First-principles data

compound; space group; functional; result
Hf8 N16 Sc7 Sr1; R-3m; DFT (r2SCAN); "density ρ 9.03 g/cm^3; atomisation energy per atom 6.93 eV atom⁻¹; density of states at the Fermi level 0.212 per eV per atom"
Nb4Pd7Mo8Se8S16; R3m; DFT (r2SCAN); "density ρ 6.29 g/cm^3; energy relative to competing phases 99 meV per atom; atomisation energy per atom 4.64 eV atom⁻¹; density of states at the Fermi level 0.25 per eV per atom"
Be1 Co2 Zn1; P4/mmm; DFT (r2SCAN); "density ρ 7.57 g/cm^3; energy relative to competing phases 50 meV per atom; atomisation energy per atom 3.75 eV atom⁻¹; density of states at the Fermi level 0.28 per eV per atom"
S7 V8; Pm; DFT (r2SCAN); "density ρ 4.35 g/cm^3; energy relative to competing phases 116 meV per atom; atomisation energy per atom 4.99 eV atom⁻¹"
I2 Mo3 Te6 Zr1; Cmcm; r²SCAN+rVV10; "density ρ 7.13 g/cm^3; atomisation energy per atom 3.91 eV atom⁻¹"
Ba1 Mg4 Mn2 Pd4 Rh3 Sr1; Cm; r²SCAN+rVV10; "density ρ 6.45 g/cm^3; atomisation energy per atom 4.07 eV atom⁻¹; density of states at the Fermi level 0.45 per eV per atom"
Ga3 I1 O8; P-42_1m; r²SCAN+rVV10; "density ρ 6.23 g/cm^3; energy relative to competing phases 40 meV per atom; atomisation energy per atom 4.19 eV atom⁻¹"
B12 Be1 H12; I4/mcm; DFT (r2SCAN); "density ρ 0.84 g/cm^3; energy relative to competing phases -99 meV per atom; atomisation energy per atom 4.45 eV atom⁻¹"
Ni3Ga2Al; Cmmm; DFT (PBEsol); "density ρ 8.03 g/cm^3; energy relative to competing phases 22 meV per atom; density of states at the Fermi level 0.40 per eV per atom"
Ag15Al7Cm[BO3(OH)](BO4)7; P1; DFT (r2SCAN); "density ρ 6.30 g/cm^3; energy relative to competing phases 97 meV per atom; atomisation energy per atom 5.23 eV atom⁻¹"
Ca2 Fe1 Nb1 O6; P2_1/c; r²SCAN+U; "density ρ 4.61 g/cm^3; energy relative to competing phases -20 meV per atom"
Au2 Ta9; I4/mmm; DFT (r2SCAN); "density ρ 17.13 g/cm^3; energy relative to competing phases 66 meV per atom; atomisation energy per atom 7.10 eV atom⁻¹; density of states at the Fermi level 0.93 per eV per atom"